Calculated properties

HSEsol gives TiMo2Al2 (P4/mbm) (-3.6% biaxial strain in the (110) plane) a density of states within about 0.2 eV of the Fermi level of 0.190 states/eV per atom, an energy relative to the unstrained cell of 54.53 meV/atom and a mean in-plane stress, positive in tension of -17.10 GPa.
PBEsol predicts that Cr3Si-type triniobium aluminide (4.5 GPa) has a density of states within about 0.2 eV of the Fermi level of 1.463 states/eV per atom.
MS2 predicts that trigonal Ge2Ga2Se5 (P-3m1) has a density of states within about 0.2 eV of the Fermi level of 0.155 states/eV per atom.
HSE06 predicts that hexagonal InGeP (P6_3mc) has a density of states within about 0.2 eV of the Fermi level of 0.333 states/eV per atom.
HSE03 gives orthorhombic NbW5Mo (Fmm2) (biaxially strained by -2% in the (010) plane) a density of states within about 0.2 eV of the Fermi level of 0.346 states/eV per atom.
PBEsol predicts that hexagonal CoCuSb3 (P6_3mc) has a density of states within about 0.2 eV of the Fermi level of 0.602 states/eV per atom.
LDA predicts that monoclinic Sn2SiGe5C2 (Cm) has a density of states within about 0.2 eV of the Fermi level of 0.086 states/eV per atom.
r2SCAN+D3(BJ) predicts that 1T-hafnium(IV) telluride (uniaxial strain ∥ [11-20]: +0.8%) has a density of states within about 0.2 eV of the Fermi level of 0.152 states/eV per atom, a mean Fermi velocity of 3.520 10⁵ m/s, an energy relative to the unstrained cell of 0.423 meV/atom and a uniaxial stress, positive in tension of 0.595 GPa.